Simulation summary

| Compound | Symmetry | System | Theory | Remark | Result |
|---|---|---|---|---|---|
| (Y_Hf, V_O) defect pair at the 180° domain wall parallel to (010) in the polar orthorhombic Pca2₁ phase of Hf$_{0.5}$Zr$_{0.5}$O$_2$ | - | with the tetragonal pattern kept and the polar layers in register, cations ordered in planes that alternate along c, charge +1, defect at (0, 0, 0) and (0.25, -0.25, -0.25) of the non-polar parent's cell, 3-fold O site, one defect per 53 Å² of wall | r²SCAN+rVV10 | not checked against measurements; uncorrected for its images' field, which can attract the wall; the defect changes its form as the wall passes | magnitude of the defect energy difference between the two domains 0.067 eV |
| ZnInGaO4 | R3m | Sc on In's site, ordered model, neutral, 1e20 defects/cm³ | r²SCAN + T-matrix and Boltzmann transport | this method missed its lab check; the real, disordered material conducts heat much less well | lattice thermal conductivity perpendicular to the c axis at room temperature 25.7 W/(m·K); phonon thermal conductivity parallel to the c-axis at room temperature 18.9 W/(m·K) |
| clean TiN(100) surface | - | reaction MoOF4 → MoF4* + O*, 1.16 nm² cell | r²SCAN+rVV10 | - | Bader partial charge on the reacting Ti atom in the transition-state structure 1.97 e; Bader partial charge on the reacting Mo atom in the transition-state structure 1.88 e; Bader partial charge on the reacting O atom in the transition-state structure -1.10 e |
| IrI3(ads) on IrSi(011) (b < a < c setting) with outermost Si layer | - | - | detailed balance with unit sticking on r²SCAN+rVV10//rev-vdW-DF2 | the same calculation in rev-vdW-DF2 missed its lab check on binding energies | log10 k$_{des}$ (s⁻¹) at 200 °C -40.4; log10 k$_{des}$ (s⁻¹) at 300 °C -30.1; log10 k$_{des}$ (s⁻¹) at 400 °C -22.9 |
| the reaction Ir(EtCp)(cod)* + O* → Ir(cyclo[C(CHCH3)CHCHCHCH])(cod)* + OH* on Ir(111) | - | cod: 1,5-cyclooctadiene | RPBE//rev-vdW-DF2 | - | activation barrier with respect to the separately adsorbed reactants 1.35 eV |
| the gas-phase reaction Cu(Me-amd) → CuH + CH3NC(CH3)NCH2 | - | Me-amd: N,N'-dimethylacetamidinate | rev-vdW-DF2//PBE0-D3(BJ) | the same calculation in ωB97M-V missed its lab check on main-group barriers; the saddle lies below the separated products | enthalpy of activation at 298 K for a single step 22.2 kJ/mol |
| otherwise clean Si(001)-2×1 with one C atom in the nearest like top site not bonded to the site | - | reaction GeH3* → GeH2* + H* (decomposition of an adsorbed fragment; the group's H moves to a surface Si atom that is three or more bonds from its site, and its Ge atom bonds to a surface Si atom that is bonded to its site) at the two atoms of one dimer (Si-GeH3 and Si-H), 2.36 nm² cell | r²SCAN+rVV10 | a bare dimer is flat rather than buckled in some state; a structure isn't fully relaxed | change in activation barrier due to zero-point energy -0.03 eV |
| single Sn atom on a pristine 2D GaS sheet, one monolayer thick and freestanding | - | - | rev-vdW-DF2 on r²SCAN+rVV10 geometries | the same calculation in r2SCAN+rVV10 missed its lab check | adsorption energy at the most stable site, relative to the isolated atom (positive = bound) 0.86 eV; transition-state energy relative to the isolated atom, for passage through the sheet 0.90 eV |
| epitaxial Rh strained to the in-plane lattice of Mo(110) | - | - | RPBE | the same calculation in r2SCAN+rVV10 missed its lab check on wetting | energy per atom to add ML 1, referenced to strain-free bulk metal (negative if wetting) -0.65 eV; formation energy per atom of monolayer 2 relative to the unstrained bulk metal 0.44 eV; formation energy per atom of monolayer 3 relative to the unstrained bulk metal 0.17 eV; change in surface energy on adding the first monolayer, relative to the bulk metal -1.45 J m-2; binding energy per atom of the first monolayer relative to free atoms (positive = bound) 5.63 eV; energy per atom to bury the first monolayer beneath the top substrate layer 0.70 eV |
| vacuum-separated ZrO$_2$ (001) slab containing 6 cation layers and constructed from the monoclinic structure (space group P21/c) | - | with 1 NH3 taken up on each face per 27 Å² cell | r²SCAN+rVV10 | not checked against measurements; sensitive to the arrangement of H; the k-mesh can miss a band edge | bulk-referenced electron affinity (average of the two surfaces) 2.37 eV |
| α-aluminum oxide | - | Ir interstitial, net spin 1 μB at charge +2 and 0 μB at charge +1 | DD-r²SCAN | such values missed their lab check | emission bandwidth at 0 K for electron capture by a center of charge +2 0.62 eV; free-to-bound emission linewidth at 0 K (hole capture in charge state +1) 0.67 eV |
| zinc blende Si$_{0.5}$Ge$_{0.5}$ | - | migration of the H interstitial, an ordered alloy, path: the lowest for long-range travel, charge -1 | HSE06 hybrid DFT | not checked against measurements | migration energy barrier 0.87 eV; volume of migration, defined as +∂E$_m$/∂p 0.0 Å3; dE_m/dε for in-plane biaxial strain, (001) plane (ε > 0 in tension) 0 meV/%; min. dE_m/dε over orientations (uniaxial stress ∥ [110], tensile ε > 0) -27 meV/%; highest change in migration barrier per unit tensile strain over all orientations, uniaxial stress along [110] 27 meV/% |
| H$_3$PO$_4$-aided reaction of Si(OH)$_3$-NHSiH$_3$ (SiN cluster model) with liquid water to break the Si-N bond | - | 3 further explicit waters, etchant at 1 mol/L, associative path | ωB97M-V/SMD//B3LYP-D4 | this method missed its lab check; ωB97M-V's Si-N barriers are far below those from measured etch rates | free energy of activation ΔG$_{act}$ (25 °C, max. rise from reactants or any prior minimum) 40.7 kJ/mol; common logarithm of the transition-state theory (TST) rate per bond per second in 1 molar etchant at 25 °C 5.7; common logarithm of the per-bond second-order rate constant k$_2$ in L mol⁻¹ s⁻¹ (Eyring theory, 25 °C, infinite dilution) 5.7 |
| polar orthorhombic (Pca21) Hf0.5Zr0.5O2 with B on 12.5% of the cation sites and compensating vacancies on 3.12% of the O sites | - | stress-free, one quasi-random Hf14Zr14B4O62 cell, uniform polarization reversal with oxygen crossing the cation planes, through Pbcm | r²SCAN+rVV10 | not checked against measurements | activation barrier for ferroelectric switching 221.3 meV per formula unit; energy difference between the reversed and initial states at fixed dopant positions -7.4 meV per formula unit; c-axis spontaneous polarization, half the polarization change on switching 79.1 μC/cm² |
| aqueous conversion of [Si(C7H4O3)(OH)3]⁻ (trigonal bipyramidal, singlet, ligand bound by 1 carboxyl O and 1 phenolic O) to [Si(C7H5O3)(OH)4]⁻ (trigonal bipyramidal, singlet, ligand bound by 1 phenolic O, protonated at carboxyl O) | - | balanced by liquid water; ligand, in any protonation state: salicylate | LC-ωPBE-D3(BJ)/SMD//B3LYP-D4 with no outer waters | not checked against measurements | standard ΔG at 25 °C 33.5 kJ/mol |
| bare Mo(110) following nitrogen adsorption, 1.2 × 10¹⁴ cm⁻² N added | - | reaction N(g) → N(surface), 0.84 nm² cell | RPBE//r²SCAN+rVV10 | r2SCAN+rVV10 missed its lab check | mean differential reaction energy over the range from zero to this coverage -6.36 eV |
| B1 magnesium oxide | - | vacancy–B complex ($\mathrm{V_{O}}$–$\mathrm{B_{Mg}}$), in its lowest form at each charge | DD-r²SCAN | not checked against measurements | lowest principal value of the elastic dipole tensor for q = +1, E$_F$ = E$_{VBM}$ (positive = expansive) 0.1 eV; middle principal elastic dipole moment at charge +1, Fermi level at VBM (sign convention: positive expands the crystal) 1.8 eV; largest eigenvalue of the defect force-dipole tensor at charge +1, with the Fermi level at the valence band edge (positive when the defect expands the lattice) 8.4 eV |
| a-InGaZnO (In:Ga:Zn = 4:2:3) | - | O atom (bonded to 1 In, 1 Ga and 1 Zn; 2.30 Å from the defect) at interstitial H (charge +1; as a hydroxyl; nearest metals Zn at 2.5 Å, In at 2.6 Å, Ga at 2.6 Å, In at 3.3 Å and Ga at 3.4 Å) | r2SCAN meta-GGA | such values missed their lab check; a learned potential made the glass; includes a lasting rearrangement of the glass | ¹⁷O quadrupolar coupling constant C_Q 4.01 MHz; electric field gradient asymmetry parameter 0.73 |
| amorphous SiO$_2$ surface bearing 4.1 OH groups per nm² | - | tetrakis(dimethylamido)hafnium adsorbed on a full inhibitor layer of trimethoxy(propyl)silane (bound by Si(nPr)(OMe)3 + H* → SiC5H13O2* + CH4O; 2.8 per nm²), 1.45 nm² cell | r²SCAN+rVV10 | one patch of a glass that a learned potential made; the slab has a lower form | d$_{min}$(H_molecule–O_inhibitor) 2.46 Å; h(Hf) of the precursor above the uppermost heavy atom of the unperturbed layer 2.6 Å; net Bader charge of the adsorbed molecule 0.02 e |
| layered hexagonal (held flat) AlN with Sc on 33.3% of the cation sites, with the dopants filling adjacent basal planes in turn | - | stress-free, Al32Sc16N48 cell | HSE06 on r²SCAN+rVV10 geometries | not checked against measurements | energy difference from the wurtzite phase, E − E$_{wurtzite}$ 65.3 meV per formula unit |
| CH$_3$CH$_2$CH$_2$/Co(0001) | - | - | rev-vdW-DF2 | - | shortest C-Co distance (adsorbate C, surface Co) 2.14 Å; shortest H-Co distance (adsorbate H, surface Co) 1.83 Å; d$_{max}$(C-C) within the adsorbate 1.53 Å; d(C–H) in the adsorbate 1.16 Å |
| gaseous Se(SMe)2 | - | name: bis(methanethiolato)selenium | binary-encounter-Bethe (BEB) theory on Hartree-Fock orbitals with an ωB97M-V threshold | not checked against measurements | total cross section for ionization by electron impact at 70 eV 17.2 Å²; total cross section for ionization by electron impact at 100 eV 16.2 Å²; total cross section for ionization by electron impact at 200 eV 12.2 Å²; total cross section for ionization by electron impact at 500 eV 6.91 Å²; total cross section for ionization by electron impact at 1000 eV 4.12 Å² |
| bare Ru(0001) slab | - | reaction Ru(C6H6)(chd) → Ru(chd)* + C6H6* (Ru(C6H6)(chd) = (benzene)(1,3-cyclohexadiene)ruthenium) at a full inhibitor layer of acetylacetone (enol) (bound by Hacac → C5H7O2* + ½ H2; 2.5 per nm²), 1.57 nm² cell, gas at 10 Pa | transition-state theory on optB88-vdW//r²SCAN+rVV10 | not checked against measurements; an upper limit; from a constrained structure, not a true saddle; the inhibitors move aside, over an unknown barrier; the true top may be higher; with estimated vibrations | log10 k$_{fwd}$ (k$_{fwd}$ in s⁻¹, adsorbed reactant) at 250 °C -10.5 |
| gas-phase reaction AlH2(Me-amd) → AlH2(CH3NC(CH3)NCH2) + H | - | Me-amd: N,N'-dimethylacetamidinate | a collision-limit estimate on CCSD(T)//PBE0-D3(BJ) with Lindemann falloff | not checked against measurements | log10 of an upper bound on the rate constant in s⁻¹ at 300 °C, in 100 Pa of N$_2$ -17.3 |
| an isolated pair of neutral As and Ag atoms | - | lowest electronic state found | scalar-relativistic r²SCAN | the basis may hold a barely bound electron too tightly | energy of the next electron configuration found above the lowest at 0.35 Å separation 0.85 eV |
| hydrogen-terminated silicon (100) 2×1 surface with one hydrogen atom on every dimer atom | - | ordered monolayer of the alkene C20H40 (Si-H* + R-CH=CH2 → Si-CH2CH2R*, R = octadecyl), 3.38 molecules per nm², 2 per cell | rev-vdW-DF2 | this kind of calculation missed its lab check | SAM thickness (uncoated surface's top atom to molecules' top atom, H atoms excluded) 15.2 Å |
| CH$_3$CHOH* → CH$_2$CHOH* + H* on Rh(111) | - | - | rev-vdW-DF2 | not checked against measurements | Δ$_r$E for separately adsorbed species -0.20 eV |
| Al7 B1 N8 | #8 | C at the N position, an ordered alloy, on the 2a site with 1 B + 3 Al neighbours at a mean 1.83 Å | G0W0 from r²SCAN + r²SCAN relaxation energies | the host's gap may be too narrow; not converged with the cell's size; not checked against measurements | (2+/0) defect level above the top of the valence band 1.51 eV; (0/1-) defect level above the top of the valence band 1.91 eV |
| isolated Cu adatom at an Al-alloyed B-type step edge on Cu(111) (Al in alternate edge sites) | - | - | DFT (PBEsol) | the added element's arrangement is assumed | relative energy of the lower-edge step site (terrace = 0) -0.689 eV |
| C | Fd-3m | vacancy of C next to interstitial H, charge 0, spin 3/2, about C3v symmetry, nucleus: C with 4 C at 1.49 to 1.55 Å, 1.49 Å from the atom with the most spin, mean of 3 alike | DD-PBE0 on HSE06 geometries | a state with opposed spins is lower; not HSE06's ground state | isotropic ¹³C hyperfine coupling constant -6.85 MHz; ¹³C anisotropic hyperfine parameter b (A∥ = a + 2b) 1.02 MHz; integrated spin magnetization in the atom's Voronoi volume 0.007 electrons |
| a 5-layer stack of MoS2 in AbA BcB CbC BcB CaC stacking | - | sites lettered from the bottom, anions in capitals | rev-vdW-DF2 with spin-orbit coupling | not checked against measurements | conduction band minimum at 0.53 of the way along Γ–K relative to the top vacuum level -4.673 eV; contribution of layer 1 from the bottom to the conduction band minimum 15 %; contribution of layer 2 from the bottom to the conduction band minimum 28 %; contribution of layer 3 from the bottom to the conduction band minimum 30 %; contribution of layer 4 from the bottom to the conduction band minimum 22 %; contribution of layer 5 from the bottom to the conduction band minimum 5 % |
| Ag at the Cu(111)/α-Al$_2$O$_3$(0001) coincidence interface with Al-terminated α-Al$_2$O$_3$ | - | most stable site, one solute atom per 0.72 nm², matched at 13:4 surface cells, rotated by 13.9°, Al2O3 strained by -4.2% and -4.2% | r2SCAN meta-GGA | an idealized interface, with no sites tried inside the Al2O3 | d$_{min}$(Ag-Cu) at the Ag solute 2.62 Å; d$_{min}$(Ag-O) at the Ag solute 3.27 Å; d$_{min}$(Ag-Al) at the Ag solute 3.41 Å; q$_{Bader}$ of the Ag solute 0.00 e; Ag solute Voronoi volume 15.7 Å3 |